Computed values

Sc2Rh4ZnGa (P4/mmm, no. 123)
functional: DFT (PBEsol)
elastic constant C33: 271.5 GPa
elastic constant C44: 85.84 GPa
Poisson's ratio (Hill average): 0.308
longitudinal speed of sound in a polycrystal: 5.583 km/s
transverse speed of sound in a polycrystal: 2.939 km/s
elastic Debye temperature: 400.9 K

Ca2Pd3Si (R-3m, no. 166)
functional: HISS
elastic constant C33: 190.2 GPa
elastic constant C44: 21.29 GPa
Poisson's ratio (Hill average): 0.334
longitudinal speed of sound in a polycrystal: 4.760 km/s
transverse speed of sound in a polycrystal: 2.376 km/s
elastic Debye temperature: 300.8 K

SnGeSc2S5 (R3m, no. 160)
functional: r2SCAN+rVV10
elastic constant C33: 22.24 GPa
elastic constant C44: 8.65 GPa
Poisson's ratio (Hill average): 0.253

ScPdGa5 (P4/mmm, no. 123)
functional: DFT (PBEsol)
elastic constant C33: 160.6 GPa
elastic constant C44: 39.67 GPa
Poisson's ratio (Hill average): 0.322
longitudinal speed of sound in a polycrystal: 4.528 km/s
transverse speed of sound in a polycrystal: 2.323 km/s
elastic Debye temperature: 301.7 K